Computed values

KLaTi$_{2}$O$_{6}$ (R3); DFT-HSE06; computed band-gap energy 3.78 eV
LiCaScN$_{2}$ (P3m1); GW (G0W0@r²SCAN); computed band-gap energy 3.85 eV